Computed values

With r²SCAN, we obtain for MoGa2MgS6 (C2/c) an enthalpy of formation of -0.9 eV atom⁻¹.
Calculations on Cs3Fe3B4O12 (P-43m) with r2SCAN+U yield a ρ_calc of 2.99 g/cm^3 and a decomposition energy ΔEd (compound minus competing phases) of 62 meV atom⁻¹.
Calculations on MgCu2-type Ni2Ce(111) surface (NM calculation) with r²SCAN (remark: perhaps lowered by a distortion) yield a surface energy per unit area of 1.4 J m⁻².
With r²SCAN, we obtain for Al16Co2Fe2Nb3Mg (P4/mmm) a maximum magnetic moment on an individual atom of 0.89 μ_B, a spontaneous magnetization of 0.00 T and a Fermi-level spin polarization magnitude of 0.00 %.
Calculations on CuCdFeSnO5 (Pmn21) with r2SCAN+U yield a volume per atom of 13 Å3/atom.
Calculations on Ta2MoN5 (Pnma) with r²SCAN yield a volume per atom of 10 Å3/atom.
Calculations on TiGa2S5 (P3m1) with r2SCAN+rVV10 yield a ρ_calc of 3.62 g/cm^3, a decomposition energy ΔEd (compound minus competing phases) of 55 meV atom⁻¹ and a cohesion energy of 4.32 eV atom⁻¹.
Calculations on Ba2GeSiP4 (P21/m) with r²SCAN yield a computed smallest valence-to-conduction band separation at the same k-point of 0.32 eV.
With r2SCAN+DMFT at 600 K with a fixed double counting, paramagnetic, we obtain for Fe5B3 (I4/mcm) (double counting: fixed, bands: r2scan, kelvin: 600) a DMFT gap in the paramagnetic phase of 0.0 eV, a max. long-lived local moment mz (DMFT, PM phase) of 0.86 μ_B and a maximum DMFT instantaneous local moment √⟨m_z²⟩ of 1.93 μ_B.
Calculations on CoSnSi2 (P-3m1) with r²SCAN yield an enthalpy of formation of 0.0 eV atom⁻¹.
With r²SCAN, we obtain for TiMo6Se8 (P-1) a magnetic moment of 0.0 μB/atom.
With r2SCAN+U, we obtain for NiSi2O5 (P2/c) a ρ_calc of 3.44 g/cm^3 and a decomposition energy ΔEd (compound minus competing phases) of 48 meV atom⁻¹.